{"formula": "reaction SiHCl3* → SiHCl2* + Cl* on Si-terminated Mo3Si(110) precovered with 3.0 CO per nm²", "case": "1.35 nm² cell", "xc": "RPBE//rev-vdW-DF2", "remark": "not checked against measurements", "reaction energy E_rxn, non-interacting separate adsorbates [eV]": -0.70}
{"formula": "HfSi(210) surface reaction SiClF3* → SiClF2* + F* (Si-terminated slab, cell edges b < c < a)", "xc": "rev-vdW-DF2", "remark": "not checked against measurements", "reaction energy E_rxn, non-interacting separate adsorbates [eV]": -1.40}
{"formula": "CH3OH* → CH3* + OH* on ruthenium(0001) with a preadsorbed acac layer of 2.5 acac per nm²", "case": "1.59 nm² cell, acac: acetylacetonate", "xc": "RPBE//rev-vdW-DF2", "remark": "not checked against measurements", "reaction energy E_rxn, non-interacting separate adsorbates [eV]": -0.82}
{"formula": "reaction CH3OH* → CH2OH* + H* on Mo(110) with 1.1 toluene per nm² preadsorbed", "case": "1.75 nm² cell", "xc": "RPBE//rev-vdW-DF2", "remark": "not checked against measurements", "reaction energy E_rxn, non-interacting separate adsorbates [eV]": -0.06}